Task: estimate the r²SCAN+rVV10 result for NaCaYMgCo₃Si₃ in P4/nmm.
Answer: bulk modulus B0 44 GPa

Task: estimate the r²SCAN+rVV10 result for RhIr(CN)₄ in I4/m.
Answer: bulk modulus B0 21 GPa

Task: estimate the r2SCAN meta-GGA result for Li2Y3Au3 in P63/mcm.
Answer: ρ 8.14 g/cm^3, energy above the lowest-energy combination of other phases 34 meV/atom, cohesive energy per atom 3.92 eV per atom and DOS(EF) 0.75 per eV per atom

Q: What does HSE06 hybrid DFT give for Cu3TaTe4 in P-43m?
A: The theoretical direct band gap is 2.25 eV.

Task: estimate the r²SCAN+rVV10 result for the (-111) surface of PtSbI in P-1.
Answer: surface formation energy 0.41 J m-2

Task: estimate the r2SCAN meta-GGA result for Ti₃In₂C₂ in P-3m1.
Answer: bulk modulus B0 133 GPa

Q: What does r²SCAN+U+rVV10 give for CoO2 in P-3c1?
A: The energy barrier for interlayer sliding is 0.16 meV/Å² and the interlayer sliding barrier (at the harder gap if there are two) is 0.16 meV/Å².

Q: What does r²SCAN+rVV10 give for Se₃S in C2?
A: The theoretical electronic band gap is 1.29 eV.

Q: What does HSE06 hybrid DFT give for AgMg₂AlTe₄ in I-42m?
A: The hole Fermi surface complexity factor (HSE06) is 0.8, the hole mass mh along the lowest-mass direction with the HSE06 hybrid functional is 0.67 m₀, the HSE06-calculated hole mass mh along the highest-mass direction is 0.95 m₀, the HSE06 minimum direct VB1–VB2 splitting near the VBM is 0.05 eV, the assured p-type complexity factor at the HSE06 level is 0.8 and the assured valence-band density of states effective mass at the HSE06 level is 0.74 m₀.

Task: estimate the r2SCAN meta-GGA result for Ni2GaSi3 in Pn-3m.
Answer: formation energy -0.37 eV per atom

Q: What does RPBE give for the (001) surface of Tl13Sb5O2 in P-1 (remark: relaxed again to a c axis 12% longer than its try's)?
A: The H adsorption energy (RPBE) is 0.63 eV, the RPBE-calculated adsorption energy E_ads for OH is 0.48 eV and the energy of adsorption of H minus that of OH using the Hammer–Hansen–Nørskov revised PBE (RPBE) functional is 0.16 eV.

Q: What does r2SCAN meta-GGA give for the (130) magnesium selenide surface in Cmcm?
A: The surface formation energy is 0.44 J m-2.

Q: What does r2SCAN meta-GGA give for LiSr₄CuSe₂F₆ in P-4m2?
A: The ρ is 4.70 g/cm^3, the energy above the lowest-energy combination of other phases is 7 meV/atom and the cohesive energy per atom is 4.89 eV per atom.

Task: estimate the r2SCAN meta-GGA result for Zr₂Re₇N₁₄ in C222₁.
Answer: bulk modulus B0 229 GPa

Task: estimate the r²SCAN+rVV10 result for Sc₂Hf₅O₁₃ in P-1.
Answer: magnetization M 0.00 μ_B/atom

Q: What does r2SCAN meta-GGA give for Na7GdBe8GaO4(AsO4)7 in C2?
A: The formation energy is -2.16 eV per atom.

Task: estimate the r2SCAN meta-GGA result for BaB4N5H in Pnma.
Answer: average surface energy γ_avg of the Wulff particle 0.66 J m-2, Wulff area fraction of the main facet family 49 %, flatness of the equilibrium crystal shape 1.28, elongation ratio of the Wulff shape 3.75, Wadell sphericity of the Wulff polyhedron 0.71 and E_f of a 5 nm nanoparticle -1.109 eV per atom

Task: estimate the r²SCAN+rVV10 result for Sc5Zr4N10 in C2/m.
Answer: bulk modulus B0 220 GPa

Task: estimate the r²SCAN+rVV10 result for NH4InSeS in P212121.
Answer: bulk modulus B0 21 GPa

Q: What does r2SCAN meta-GGA give for K₂Mo₆N₉ in P-62m?
A: The modulus of elasticity in shear is 87 GPa and the modulus of elasticity is 224 GPa.

Q: What does r2SCAN meta-GGA give for LiRu₉ in P-6m2?
A: The formation energy is 0.06 eV per atom.

Task: estimate the r2SCAN meta-GGA result for AlP in R-3.
Answer: average volume per atom 23.3 Å^3/atom

Q: What does r2SCAN meta-GGA give for HfZr₄N₆ in C2/m?
A: The bulk modulus B0 is 222 GPa.

Q: What does HSE06 hybrid DFT give for TlAg₃MgTiO₆ in P-6c2?
A: The theoretical electronic band gap is 2.34 eV.